Calculated properties

At the DFT-HSE06 level, HfZrSi (space group Ima2) shows a near-Fermi-level density of states (DOS, window half-width ≈ 0.4 eV) of 0.298 states/eV per atom, a highest phonon frequency at q = 0 for the cell used in the calculation of 341.7 1/cm and an alloy formation enthalpy from the I4/mcm parent compounds Hf2Si and Zr2Si of 0.630 meV atom⁻¹.
At the DFT-HSE06 level, CaMgSbH (space group P4/nmm) shows a mass per unit volume of 3.692 g/cm^3, an average nearest-neighbor distance of 2.625 Å, a unit cell dimension a of 4.374 Å, a lattice parameter c of 8.799 Å and an average Sb-site bond length (4 nearest neighbors) of 2.845 Å.
At the DFT-r2SCAN level, HgBe4S5 (space group I-4m2) shows a unit cell dimension a of 3.532 Å, a lattice parameter c of 26.19 Å, a mass per unit volume of 4.034 g/cm^3, an average nearest-neighbor distance of 2.161 Å, a shortest Be–X distance (X in the first shell) of 2.108 Å and a distance from Be to its farthest first-shell neighbor of 2.136 Å.
According to DFT-PBEsol, MnFe3Au2C2 (space group Pm) has a near-Fermi-level density of states (DOS, window half-width ≈ 0.4 eV) of 0.698 states/eV per atom, a spin polarization near EF of -50.12 %, a Hill-averaged shear modulus GH of 84.38 GPa, a Young's modulus (Voigt–Reuss–Hill average) of 223.1 GPa, a highest phonon frequency at q = 0 for the cell used in the calculation of 709.2 1/cm and a maximum atom-resolved spin moment of 2.158 μ_B.
According to DFT-PBEsol, Ta3W3N4 (space group P4mm) (remark: without LO-TO splitting) has a maximum zone-center phonon frequency (no LO-TO splitting) of 610 1/cm.
According to LAK, NbNiGe (space group P4/nmm) has a near-Fermi-level density of states (DOS, window half-width ≈ 0.2 eV) of 0.837 states/eV per atom.
According to PBEsol+DMFT, AlB2-type manganese diboride (space group P6/mmm) has a maximum long-time d-shell magnetic moment in the paramagnetic phase of 1.819 μ_B and a maximum instantaneous local moment of a d shell of 2.501 μ_B.
According to HSE03, TaWCu2 (space group Pm) has a near-Fermi-level density of states (DOS, window half-width ≈ 0.2 eV) of 0.457 states/eV per atom and an average Fermi velocity of 4.429 10⁵ m/s.
At the DFT-r2SCAN level, Au5Ag (space group P4/mmm) shows an e-ph resistivity at room temperature (I ∥ ab) of 2.977 micro-ohm cm, a phonon contribution to the c-axis resistivity at room temperature of 3.881 micro-ohm cm, an EPC constant λ of 0.214 and an electron mean free path λ (300 K) of 28.89 nm.
At the optB88-vdW level, Pt3B (space group P6_322) (remark: doubtful: it includes the strain energy of another functional's geometry) shows a ΔHf of -0.1 eV atom⁻¹.
At the DFT-HSE06 level, C15 NbCo2 (+2% biaxial strain in the (001) plane) shows a lowest optical phonon frequency at Γ (imaginary shown as negative) of -95.93 1/cm.
At the B1WC level, ordered In0.5Al0.5P0.75Sb0.25 (space group Cm) shows a calculated smallest valence-to-conduction band gap at the same k-point of 1.440 eV.
At the DFT-PBEsol level, CuAg (space group Pmmn) shows a ΔHf of 0.1 eV atom⁻¹.
According to r2SCAN+SOC, ordered In0.75Ga0.25P0.75Sb0.25 (space group R3m) (remark: doubtful: the gap is so narrow that the bands may be inverted) has an electron effective mass of 0.05 mₑ.
According to DFT-HSE06, WRh4 (space group I4/mmm) has an average volume per atom of 14 A^3/atom.
According to DFT-HSE06, zinc-blende ZnS (+6.75% shear strain between [110] and [001]) has a calculated smallest valence-to-conduction band gap at the same k-point of 3.052 eV, a strain energy of 13.66 meV atom⁻¹ and a shear stress component of 3.245 GPa. Experimentally, unstrained ZnS (β, zincblende, F-43m) has a band gap of 3.84 eV.
At the DFT-r2SCAN level, Si13C (space group I-4m2) (remark: without LO-TO splitting) shows a maximum zone-center phonon frequency (no LO-TO splitting) of 567 1/cm.
At the HSE03 level, RuNi2Al3 (space group P-3m1) (remark: without LO-TO splitting) shows a maximum zone-center phonon frequency (no LO-TO splitting) of 364 1/cm.
According to PET-MAD-S 1.6 (machine-learned potential), Cd3Te2Cl2 (space group I2_13) has a lowest optical phonon frequency at Γ (imaginary shown as negative) of 21.32 1/cm.
According to DFT-PBEsol, magnesium cyanamide (space group R-3m) (remark: doubtful: it relaxed to a cell whose proportions differ from the given one's by over 8%) has an average volume per atom of 11 A^3/atom.
At the DFT-HSE06 level, In10PN (space group P2/m) shows a ΔHf of 0.1 eV atom⁻¹.
According to r2SCAN+D3(BJ), Hg3Ga3S3Te2Se (space group P31m) has an average volume per atom of 25 A^3/atom.
According to AM05, RhIn (space group P2_13) (remark: doubtful: it includes the strain energy of another functional's geometry) has a ΔHf of -0.3 eV atom⁻¹.
At the MACE-MPA-0 (machine-learned potential) level, Cd7Se6Te (space group R3m) (remark: without LO-TO splitting) shows a maximum zone-center phonon frequency (no LO-TO splitting) of 181 1/cm.
According to rVV10, GeSe2 (space group R-3m) has a lowest optical phonon frequency at Γ (imaginary shown as negative) of 91.57 1/cm.
At the WC level, VNiIrPt (space group Pmmm) (remark: doubtful: it includes the strain energy of another functional's geometry) shows a ΔHf of -0.4 eV atom⁻¹.
According to PBEsol+SOC, TaPt (space group P4/nmm) (+3% biaxial strain in the (100) plane, other dimensions held) has a calculated E_gap of 0.0 eV. Measurements on unstrained TaPt (phase not stated) find a band gap of 0 eV (a metal, no gap).
According to BEEF-vdW, ordered MgAs0.5P3.5 (space group P1) has an aggregate compressional wave velocity VP of 6.188 km s⁻¹, an isotropic aggregate VS of 3.654 km s⁻¹ and a Debye temperature from elastic constants of 440.2 K.
According to SG4, ordered Ba0.25Sr0.5Ca0.25S (space group P2/m) (remark: doubtful) has an electron effective mass of 0.42 mₑ.
At the DFT (LDA) level, ordered SnS0.25Te0.75 (space group R-3m) (+2% uniaxial strain along [11-20]) shows a calculated E_gap of 0.0 eV.
At the DFT-PBEsol level, Li2GeMoN4 (space group I-4) (-1% biaxial strain in the (001) plane) shows an average volume per atom of 12 A^3/atom.
At the PET-MAD-S 1.6 (machine-learned potential) level, B2 iron monosilicide (+2% biaxial strain in the (111) plane, other dimensions held) shows a lowest optical phonon frequency at Γ (imaginary shown as negative) of 299.8 1/cm.